First-principles data

formula & space group & case & theory & remark & result \\
\hline
Nb$_{2}$CuCS$_{2}$ & P3m1, No. 156 & ε$_{biax}$ = -1.5% in the (11$\bar{2}$0) plane & HSE06 & - & calculated electronic band gap 0.00 eV \\
SrRuTeO$_{6}$ & P312, No. 149 & -0.8% [0001] uniaxial strain & LDA & - & magnetization M 0.22 Bohr magnetons per atom \\
In$_{4}$Se$_{3}$S$_{3}$ & Cm, No. 8 & - & r²SCAN+D3(BJ) & - & mean nearest-neighbour (NN) distance of sulfur for a coordination number of 3 2.567 angstrom; mean nearest-neighbour (NN) distance of selenium for a coordination number of 3 2.681 angstrom \\
La2GaAl2Ge & P-6m2 & +0.5% biaxial strain in the (0001) plane & rev-vdW-DF2 & - & cell volume per atom 24.3 Å3/atom \\
V$_{2}$Sn & I4/mmm, No. 139 & - & HSE06 & without LO-TO splitting & highest phonon wavenumber at q = 0 (without LO–TO splitting) 276 cm⁻¹ \\
HfTi$_{2}$Ag$_{2}$NiAl$_{3}$ & Amm2, No. 38 & - & r²SCAN+rVV10 & - & cell volume per atom 16.1 Å3/atom \\
LiAgMoO$_{4}$ & I$\bar{4}$, No. 82 & - & r2SCAN & - & CBM effective mass 0.94 m_0 \\
LaYSbTe & R3m & - & PBEsol & - & mean ρ$_{0}$ × λ over crystal directions 20.30 10⁻¹⁶ Ω m²; ρλ perpendicular to the c-axis 20.98 10⁻¹⁶ Ω m²; ρλ along the c-axis 19.07 10⁻¹⁶ Ω m²; Poisson's ratio from the Hill-averaged bulk and shear moduli 0.276; longitudinal wave velocity of the polycrystalline aggregate 4.068 km/s; transverse elastic wave velocity in the polycrystal 2.264 km/s \\
PtPdAgIn & Pmmm & - & HSE06 & - & frequency of the lowest Γ-point optical mode (negative values denote imaginary frequencies) 94.77 cm⁻¹ \\
BaMgRh$_{2}$N$_{2}$ & P4/mmm, No. 123 & - & PBEsol & - & elastic tensor component C$_{33}$ 596.9 GPa; elastic tensor component C$_{44}$ 10.25 GPa; Poisson's ratio from the Hill-averaged bulk and shear moduli 0.339 \\
MgYAu$_{2}$Cd$_{2}$ & P$\bar{3}$m1, No. 164 & - & r2SCAN & - & cell volume per atom 21.2 Å3/atom \\
ZrPtSe$_{2}$Te$_{2}$ & P3m1, No. 156 & - & TASK & - & DOS within ~0.2 eV of E$_{F}$ 0.108 states/eV per atom \\